First-principles data

[r2SCAN] tetragonal C4Sc4Ti (#87): density of states within about 0.2 eV of the Fermi level = 0.614 states/eV per atom